First-principles data

Task: estimate the PBEsol+DMFT at 600 K with a fixed double counting, paramagnetic result for tetragonal Ti5Zn2Ga [I4/mmm, tetragonal].
Answer: computed paramagnetic-phase band gap from dynamical mean-field theory 0.0 eV, DMFT quasiparticle mass enhancement m*/mb 1.32, linear specific-heat coefficient γ (DMFT, per f.u.) 26.2 mJ/(mol K²), maximum root-mean-square z component of the instantaneous local moment in DMFT 1.72 μ_B and largest long-lived local moment along one axis in paramagnetic DMFT 0.32 μ_B

Task: estimate the r2SCAN+DMFT at 600 K with a fixed double counting, paramagnetic result for tetragonal HfCoGe2 [P4/nmm, tetragonal].
Answer: computed paramagnetic-phase band gap from dynamical mean-field theory 0.0 eV, DMFT quasiparticle mass enhancement m*/mb 1.36, linear specific-heat coefficient γ (DMFT, per f.u.) 6.6 mJ/(mol K²), maximum root-mean-square z component of the instantaneous local moment in DMFT 1.39 μ_B and largest long-lived local moment along one axis in paramagnetic DMFT 0.23 μ_B

Task: estimate the r2SCAN+DMFT at 600 K with a fixed double counting, paramagnetic result for orthorhombic YCoAl2 [Cmcm, orthorhombic].
Answer: computed paramagnetic-phase band gap from dynamical mean-field theory 0.0 eV, DMFT quasiparticle mass enhancement m*/mb 1.11, maximum root-mean-square z component of the instantaneous local moment in DMFT 1.32 μ_B and largest long-lived local moment along one axis in paramagnetic DMFT 0.11 μ_B

Task: estimate the PBEsol+DMFT at 600 K with a fixed double counting, paramagnetic result for LuFe4Al8 [I4/mmm].
Answer: computed paramagnetic-phase band gap from dynamical mean-field theory 0.0 eV, DMFT quasiparticle mass enhancement m*/mb 2.60, linear specific-heat coefficient γ (DMFT, per f.u.) 135.4 mJ/(mol K²), maximum root-mean-square z component of the instantaneous local moment in DMFT 1.92 μ_B and long-time local moment from DMFT 0.99 μ_B

Q: What does PBEsol+DMFT at 600 K with a fixed double counting, paramagnetic give for Mn10Ge3Si3 [P-62m]?
A: The computed paramagnetic-phase band gap from dynamical mean-field theory is 0.0 eV, the maximum root-mean-square z component of the instantaneous local moment in DMFT is 3.26 μ_B and the long-time local moment from DMFT is 2.96 μ_B.

Task: estimate the PBEsol+DMFT at 600 K with a fixed double counting, paramagnetic result for orthorhombic Nb3Co4B7 [Cmcm, orthorhombic].
Answer: computed paramagnetic-phase band gap from dynamical mean-field theory 0.0 eV, DMFT quasiparticle mass enhancement m*/mb 1.27, linear specific-heat coefficient γ (DMFT, per f.u.) 27.1 mJ/(mol K²), DMFT local moment μ_loc (instantaneous) 1.68 μ_B and long-time local moment from DMFT 0.20 μ_B

Task: estimate the r2SCAN+DMFT at 600 K with a fixed double counting, paramagnetic result for tetragonal BaNi2Zn9 [I4_1/amd, tetragonal].
Answer: computed paramagnetic-phase band gap from dynamical mean-field theory 0.0 eV, DMFT quasiparticle mass enhancement m*/mb 1.10, linear specific-heat coefficient γ (DMFT, per f.u.) 16.8 mJ/(mol K²), maximum root-mean-square z component of the instantaneous local moment in DMFT 0.85 μ_B and largest long-lived local moment along one axis in paramagnetic DMFT 0.00 μ_B

Task: estimate the r2SCAN+DMFT at 600 K with a fixed double counting, paramagnetic result for orthorhombic Ti2ZnN [Cmcm, orthorhombic].
Answer: computed paramagnetic-phase band gap from dynamical mean-field theory 0.0 eV, DMFT quasiparticle mass enhancement m*/mb 1.20, linear specific-heat coefficient γ (DMFT, per f.u.) 5.3 mJ/(mol K²), maximum root-mean-square z component of the instantaneous local moment in DMFT 1.61 μ_B and largest long-lived local moment along one axis in paramagnetic DMFT 0.10 μ_B

Task: estimate the PBEsol+DMFT at 600 K with a fixed double counting, paramagnetic result for hexagonal TiVGeC [P6_3mc, hexagonal] (double counting: fixed, bands: pbesol, kelvin: 600).
Answer: computed paramagnetic-phase band gap from dynamical mean-field theory 0.0 eV, DMFT quasiparticle mass enhancement m*/mb 1.27, linear specific-heat coefficient γ (DMFT, per f.u.) 11.7 mJ/(mol K²), largest long-lived local moment along one axis in paramagnetic DMFT 0.28 μ_B and maximum root-mean-square z component of the instantaneous local moment in DMFT 1.82 μ_B

Q: What does PBEsol+DMFT at 600 K with a fixed double counting, paramagnetic give for hexagonal Fe3Al2Ge [P6_3/mmc, hexagonal]?
A: The computed paramagnetic-phase band gap from dynamical mean-field theory is 0.0 eV, the DMFT quasiparticle mass enhancement m*/mb is 3.15, the linear specific-heat coefficient γ (DMFT, per f.u.) is 125.2 mJ/(mol K²), the maximum root-mean-square z component of the instantaneous local moment in DMFT is 2.03 μ_B and the largest long-lived local moment along one axis in paramagnetic DMFT is 1.22 μ_B.

Q: What does r2SCAN+DMFT at 600 K with a fixed double counting, paramagnetic give for Ta6Co16Ge7 [Fm-3m]?
A: The computed paramagnetic-phase band gap from dynamical mean-field theory is 0.0 eV, the DMFT quasiparticle mass enhancement m*/mb is 1.38, the linear specific-heat coefficient γ (DMFT, per f.u.) is 93.4 mJ/(mol K²), the maximum root-mean-square z component of the instantaneous local moment in DMFT is 1.40 μ_B and the largest long-lived local moment along one axis in paramagnetic DMFT is 0.21 μ_B.

Task: estimate the r2SCAN+DMFT at 600 K with a fixed double counting, paramagnetic result for FeNiSb4 [P2/m].
Answer: computed paramagnetic-phase band gap from dynamical mean-field theory 0.0 eV, maximum root-mean-square z component of the instantaneous local moment in DMFT 1.74 μ_B and largest long-lived local moment along one axis in paramagnetic DMFT 0.68 μ_B

Task: estimate the PBEsol+DMFT at 600 K with a fixed double counting, paramagnetic result for orthorhombic Ti3Sn.
Answer: computed paramagnetic-phase band gap from dynamical mean-field theory 0.0 eV, DMFT quasiparticle mass enhancement m*/mb 1.34, linear specific-heat coefficient γ (DMFT, per f.u.) 11.0 mJ/(mol K²), maximum root-mean-square z component of the instantaneous local moment in DMFT 1.70 μ_B and largest long-lived local moment along one axis in paramagnetic DMFT 0.28 μ_B

Q: What does PBEsol+DMFT at 600 K with a fixed double counting, paramagnetic give for orthorhombic W2CoB2 [Immm, orthorhombic]?
A: The computed paramagnetic-phase band gap from dynamical mean-field theory is 0.0 eV, the DMFT quasiparticle mass enhancement m*/mb is 1.17, the linear specific-heat coefficient γ (DMFT, per f.u.) is 6.5 mJ/(mol K²), the maximum root-mean-square z component of the instantaneous local moment in DMFT is 1.42 μ_B and the largest long-lived local moment along one axis in paramagnetic DMFT is 0.10 μ_B.

Q: What does PBEsol+DMFT at 600 K with a fixed double counting, paramagnetic give for GdCoGa5 [P4/mmm]?
A: The computed paramagnetic-phase band gap from dynamical mean-field theory is 0.0 eV, the DMFT quasiparticle mass enhancement m*/mb is 1.12, the linear specific-heat coefficient γ (DMFT, per f.u.) is 4.8 mJ/(mol K²), the maximum root-mean-square z component of the instantaneous local moment in DMFT is 1.37 μ_B and the largest long-lived local moment along one axis in paramagnetic DMFT is 0.08 μ_B.

Q: What does r2SCAN+DMFT at 600 K with a fixed double counting, paramagnetic give for Ti10Si3As3 [P-62m]?
A: The computed paramagnetic-phase band gap from dynamical mean-field theory is 0.0 eV, the DMFT quasiparticle mass enhancement m*/mb is 1.20, the linear specific-heat coefficient γ (DMFT, per f.u.) is 27.3 mJ/(mol K²), the maximum root-mean-square z component of the instantaneous local moment in DMFT is 1.61 μ_B and the largest long-lived local moment along one axis in paramagnetic DMFT is 0.15 μ_B.